Calculated properties

- methylated a-SiO2 representing SiOCH, with surface densities of 2.8 nm⁻² for Si-CH3 and 1.4 nm⁻² for OH, reaction EtOH → OEt* + H* (by O-H scission, opening one of the surface's Si-O bonds; EtOH = ethanol), supercell area of 1.45 nm²: ωB97M-V//r2SCAN+rVV10 (remark: r2SCAN+rVV10 missed its lab check on barriers; one patch of a glass that a learned potential made; the slab may have a lower form) transition-state energy relative to the adsorbed state 0.97 eV, apparent activation energy relative to the separated reactants 0.20 eV
- H_i in a-InGaZnO4 (quench rate 3 K/ps), model 6 (168 atoms/cell), Fermi level at E_C, reservoir ½H2: DD-PBE0 (remark: a learned potential made the glass; not checked against measurements) min. E_f over sites (charge state +1) -0.83 eV, energy of formation at the most favourable site (charge -1, only the hydride included at -1) 0.43 eV, lowest formation energy over all sites for a hydroxyl next to two trapped electrons at charge -1 -0.21 eV
- monoclinic HfO2(-111) hydroxylated to 2.3 bridged and 2.3 terminal OH groups/nm², surface Hf atom (bonded to 6 O, and to C of the adsorbate; 1.9 Å below the adsorbate-free surface's top heavy atom) beside intact adsorbed GaEt3, adsorbed at an areal density of 0.76/nm²: r2SCAN ΔSCF on r2SCAN+rVV10 geometries (remark: its lab check passed, but had no case like this; its calibration, in a metal, may not carry over; less sure for a transition metal in a compound) Hf 4f7/2 XPS binding energy referred to the vacuum level of the surface before adsorption and calibrated to a single measured peak 21.47 eV
- bare Ru(0001), reaction aniline → NHPh* + H* (dissociative adsorption), 1.01 nm² cell: r2SCAN+rVV10 ZPE shift of the forward reaction barrier, from the adsorbed state -0.23 eV, ZPE correction to the transition state energy, referenced to the separated reactants -0.25 eV, zero-point vibrational contribution to ΔE_ads in the pre-reaction state -0.02 eV, ΔZPE of reaction (separated reactants → product) -0.18 eV
- Au3Cd in Pm-3m: r2SCAN (remark: not checked against measurements) squared intraband plasma frequency in energy units, ħ²ω_p² 76.3 eV²
- dimerized Si(100) (2×1) with a single F chemisorbed on every dimer atom, one impact of a neutral 35 eV Ar atom, incident along the normal, on a line that passes 1.31 Å from Si 2.5 Å below the top and 0.63 Å from Si 3.9 Å below the top, slab at 0 K: r2SCAN molecular dynamics (remark: one trajectory, not a mean) final E_k(remaining atoms) at t = 571 fs 5.63 eV, final ΔE_pot (t = 571 fs) 11.15 eV, energy extracted by the damping forces emulating the rest of the solid over the whole 571 fs run 18.39 eV